1. reaction in which H$_3$PO$_4$ cleaves the Zr–N bond of Zr(OH)$_3$-NHZr(OH)$_3$, a model fragment of an oxidised zirconium nitride surface, in an aqueous medium, 3 further explicit waters, etchant at 1 mol/L, a path on which the metal first binds the new group: B3LYP-D4/C-PCM (remark: this method missed its lab check; rough, as its top isn't a saddle; the metal has fewer neighbors than in many solids, so may react far more easily than its film; the metal may hold too few waters; ωB97M-V's barriers on metals are below measured ones; forms with a further bridge, which can be much lower, were left out) Gibbs free energy rise ΔG (25 °C, between the two barrier-defining points of ωB97M-V) 56.8 kJ/mol
2. gaseous GaF2(NH2), name: amidodifluorogallium: PBE0-D3(BJ)//ωB97X-D3(BJ) (remark: not checked against measurements) adiabatic ionisation energy 10.20 eV, EA (adiabatic) 1.00 eV, vertical electron detachment energy of the anion 2.11 eV
3. Si(100)-(2×1) surface with every surface dimer terminated by one F per atom, etch step (*Si)SiF3 + F2(g) → *SiF + SiF4(g) (F2 breaking the last Si-Si back bond; once the site has reacted with 2 F2), 1.18 nm² cell: r2SCAN+rVV10 zero-point energy correction to the reaction energy, from separated reactants to separated products 0.06 eV
4. amorphous In-Ga-Zn-O (In:Ga:Zn = 1:2:1), O atom (neighbours Ga at 1.83 Å (which has 3 O), In at 2.16 Å (5 O), In at 2.21 Å (6 O); 2.78 Å from the defect) at an O vacancy (charge +1; the missing O was bonded to 1 In, 1 Ga and 1 Zn; nearest metals Ga at 1.9 Å, In at 2.1 Å, Zn at 2.1 Å, Zn at 3.4 Å and Ga at 3.5 Å): r2SCAN (remark: not checked against measurements; a learned potential made the glass; this form is never the stable one in HSE06) one-third of the trace of the ¹⁷O hyperfine tensor -67.0 MHz, ¹⁷O HFC tensor principal value of least magnitude -48.0 MHz, ¹⁷O HFC tensor principal value of intermediate magnitude -49.0 MHz, principal ¹⁷O hyperfine coupling constant of largest magnitude -104 MHz
5. amorphous SiO$_2$ with 4.1 OH/nm², band of the antisymmetric C-H stretch of CH3 bonded to N (the higher in wavenumber of 2 such; one mode per cell) at the reacting site before the step O-H* + O-SiMe2(NMe2)* → (O)2SiMe2* + HNMe2 (earlier: SiMe2(NMe2)2 binds at O-H and loses NMe2 as HNMe2), 1.5 nm² cell: PBEsol (remark: not checked against measurements; one small patch, and a learned potential made the glass) IR intensity per cell with the field normal to the surface 0.0 km/mol
6. Langmuir–Hinshelwood step SiN(CH$_3$)$_2$* + H* → HN(CH$_3$)$_2$* + Si* on Si-terminated Mo$_5$Si$_3$(110): harmonic transition-state theory on rev-vdW-DF2 (remark: this method missed its lab check on barriers; the saddle is only one stage's, and another may be higher; DFT didn't follow the whole path) base-10 logarithm of the per-site forward rate constant in s⁻¹ at 200 °C and unit coverages -8.1, base-10 logarithm of the per-site forward rate constant in s⁻¹ at 300 °C and unit coverages -4.5, base-10 logarithm of the per-site forward rate constant in s⁻¹ at 400 °C and unit coverages -1.9, log10(k$_{rev}$/s⁻¹) at 300 °C, per site at unit coverages 4.5
7. germanium (Fd$\bar{3}$m), substitutional Sn on the Ge site at the 90° Shockley partial dislocation, Burgers vector 1/6⟨112⟩, line along ⟨110⟩, glide plane (111), core structure: glide set, with the single-period reconstruction, one defect per 16.1 Å of line: HSE06 on r2SCAN geometries (remark: not checked against measurements; an electronic state is unsure) stable q (core site, E$_F$ − E$_V$ = E$_g$/2) 0.00 e, most stable charge state in the bulk with the Fermi level at mid-gap 0.00 e
8. gaseous Hf(MeCp)(NMe2)⁺, doublet, rearranged, cation of: (dimethylamido)(methylcyclopentadienyl)hafnium: ωB97X-D3(BJ) Hirshfeld atomic charge of Hf 0.70 e, Hirshfeld atomic spin population of hafnium 0.86
9. reaction Al(C2H5)2(acac)* → Al(C2H5)(acac)* + C2H5* on Al/Ni-terminated NiAl(110), acac: acetylacetonate: harmonic transition-state theory on optB88-vdW//rev-vdW-DF2 (remark: the same calculation in rev-vdW-DF2 missed its lab check on barriers) log10 k$_f$(200 °C) in s⁻¹ 2.3, log10 k$_f$(300 °C) in s⁻¹ 4.0, log10 k$_f$(400 °C) in s⁻¹ 5.2, log10(k$_{rev}$/s⁻¹) at 300 °C, per site at unit coverages 0.0, log10 of the reaction probability per gas-surface collision at 300 °C -7.0
10. the gas-phase dissociative ionization e⁻ + GeEtCl3 → GeEtCl2 + Cl⁺ + 2 e⁻: B2GP-PLYP-D3(BJ)//ωB97X-D3(BJ) (remark: not checked against measurements) thermodynamic threshold energy at 0 K 16.88 eV
11. the reaction CN* → C* + N* on Si-terminated NbSi2(10-12): harmonic transition-state theory on r2SCAN+rVV10//rev-vdW-DF2 (remark: the same calculation in rev-vdW-DF2 missed its lab check on barriers; the surface itself rearranges; a much lower path may exist) log10 k$_f$(200 °C) in s⁻¹ -2.8, log10 k$_f$(300 °C) in s⁻¹ 0.0, log10 k$_f$(400 °C) in s⁻¹ 2.0, log10(k$_{rev}$/s⁻¹) at 300 °C, per site at unit coverages -4.4
12. β-Si$_3$N$_4$ (0001) slab with 6.0 surface NH$_2$ and 6.0 surface NH per square nanometer, etch step (*N)2(*NH)Si(NH2) + HF(g) + HF(g) → (*N)2(*NH)SiF + HF(g) + NH3(g) (HF replacing NH2, with a second HF as the proton's relay), 1.50 nm² cell: r2SCAN+rVV10 (remark: not checked against measurements) energy of the separated products relative to the separated reactants -1.04 eV, final-state energy before desorption, relative to the separated reactants -1.85 eV, energy to desorb both gaseous products 0.81 eV